First-principles data

## unsupported 8-cation-layer ZrO₂ (201) slab cleaved from the antipolar Pbca phase, H₂O adsorbed on both surfaces at 6 per 75 Å² each, indexed to lattice parameters 10.1, 5.3 and 5.1 Å
r²SCAN+rVV10 results
remark: not checked against measurements
distance between cation planes 1 and 2, counting inward from the surface (average of top and bottom faces): 1.660 Å
distance between cation planes 2 and 3, counting inward from the surface (average of top and bottom faces): 1.845 Å
distance between cation planes 3 and 4, counting inward from the surface (average of top and bottom faces): 1.779 Å
distance between cation planes 4 and 5, counting inward from the surface (average of top and bottom faces): 1.803 Å

## self-supporting (101)-cut sheet of tetragonal anatase (I41/amd) TiO₂ made up of 4 layers of cations, 2×1 slab, both faces treated alike, 1 × (2 N substituting 3 O) per face, per 39 Å² cell
r²SCAN+rVV10 results
remark: not checked against measurements
distance between cation planes 1 and 2, counting inward from the surface (average of top and bottom faces): 3.459 Å
distance between cation planes 2 and 3, counting inward from the surface (average of top and bottom faces): 3.530 Å